{"formula": "orthorhombic AsBaCaPSn", "sg": "Cmc2₁", "xc": "DFT-HSE06", "formation energy [eV per atom]": -0.93}
{"formula": "tetragonal Ca₃LaMg₄", "sg": "P4/mmm", "xc": "OFR2", "remark": "doubtful: it includes the strain energy of another functional's geometry", "formation energy [eV per atom]": -0.08}
{"formula": "rhombohedral Al₂InN₄Sc", "sg": "R3̄m", "xc": "r²SCAN+D3(BJ)", "formation energy [eV per atom]": -1.21}
{"formula": "hexagonal AgCo₃Ni₂", "sg": "P6̄m2", "xc": "DFT-PBEsol", "formation energy [eV per atom]": 0.15}
{"formula": "rhombohedral Ir₂PdSn₄", "sg": "R3̄m", "xc": "r²SCAN+D3(BJ)-ATM", "remark": "doubtful: it includes the strain energy of another functional's geometry", "formation energy [eV per atom]": -0.34}
{"formula": "monoclinic BiSb₅Se₉", "sg": "Cm", "xc": "PET-OMat-S+D3(BJ) (machine-learned potential)", "formation energy [eV per atom]": -0.30}
{"formula": "InAl4P5", "sg": "I-4", "xc": "DFT-r2SCAN", "formation energy [eV per atom]": -0.67}
{"formula": "scheelite-type CsO₄Tc", "xc": "DFT-PBEsol", "formation energy [eV per atom]": -1.82}
{"formula": "tetragonal Ag₂LaZn₂", "sg": "I4/mmm", "xc": "DFT-PBEsol", "formation energy [eV per atom]": -0.23}
{"formula": "tetragonal Pt₂PuSi₂", "sg": "P4/nmm", "xc": "DFT (LDA)", "remark": "not the ground state; doubtful: it includes the strain energy of another functional's geometry", "formation energy [eV per atom]": -0.94}
{"formula": "monoclinic Cu₄MnSe₂Te₂", "sg": "C2", "xc": "PET-OMat-S (machine-learned potential)", "formation energy [eV per atom]": -0.16}
{"formula": "monoclinic As₄BrCa₈ClI₂", "sg": "P2/m", "xc": "DFT (LDA)", "remark": "doubtful: it includes the strain energy of another functional's geometry", "formation energy [eV per atom]": -1.75}
{"formula": "tetragonal FeIr₂W", "sg": "I4/mmm", "xc": "DFT-PBEsol", "formation energy [eV per atom]": -0.23}
{"formula": "tetragonal P₅Ti₄", "sg": "I4/m", "xc": "DFT-r2SCAN", "formation energy [eV per atom]": -1.02}
{"formula": "Mo2ReSe6", "sg": "Cm", "case": "sheet, 1 layer", "xc": "HSE06+D3(BJ)", "remark": "doubtful: it includes the strain energy of another functional's geometry", "formation energy [eV per atom]": -0.37}
{"formula": "monoclinic Eu₂In₃Zn", "sg": "Cm", "xc": "DFT-HSE06", "formation energy [eV per atom]": -0.50}